* rhombohedral Cr2Ti3Hf2N7 [R3m]: r2SCAN meta-GGA (remark: doubtful: it includes the strain energy of another functional's geometry) formation energy per atom -1.61 eV atom⁻¹
* tetragonal V7Co [I4/mmm]: HSE06 hybrid DFT (remark: doubtful: it includes the strain energy of another functional's geometry) formation energy per atom -0.03 eV atom⁻¹
* orthorhombic CdZn4Se4Te [Imm2]: HSE06 hybrid DFT formation energy per atom -0.78 eV atom⁻¹
* tetragonal CrRu2Zn [P4/mmm]: r2SCAN meta-GGA formation energy per atom 0.05 eV atom⁻¹